First-principles data

* In-As bond oxidation by H2O2 + H3O⁺ (aqueous, In(OH)2(H2O)-AsH2 cluster as a model for InAs), stepwise oxidation by 1 molar preassociated etchant with 3 added explicit waters: ωB97M-V/C-PCM//B3LYP-D4 (remark: this method missed its lab check; probably too high, as this functional overestimates saddles with a long O-O bond; includes the metal's uptake of water; the metal may hold too few waters) Gibbs energy of the first transition state relative to the separated reactants (As-O forms, O-O breaks and 2 H transfers, 25 °C) 65.2 kJ/mol